Computed values

compound	system	method	remark	energy of the transition state relative to the gas-phase reactant [eV]
reaction Rh(MeCp)(chd)* → Rh(MeCp)* + chd* on Rh(111)	chd: 1,3-cyclohexadiene	RPBE//rev-vdW-DF2	the saddle is mainly another motion than the bond's breaking	1.65
the reaction Ru(EtCp)(dmpd)* → Ru(dmpd)* + (EtCp)* on Ru(0001) precovered with 7.5 O per nm²	1.59 nm² cell, dmpd: 2,4-dimethylpentadienyl	RPBE//rev-vdW-DF2	any barrier to entering the layer is left out; DFT didn't follow the whole path	2.05
elementary step CH3CH2OH* → CH3CHOH* + H* on CH2CHCHCH2-covered Mo(110) with 1.8 preadsorbed CH2CHCHCH2 per nm²	surface cell area 1.12 nm²	r2SCAN+rVV10//rev-vdW-DF2	the same calculation in rev-vdW-DF2 missed its lab check on clean surfaces' barriers; any barrier to entering the layer is left out	-0.27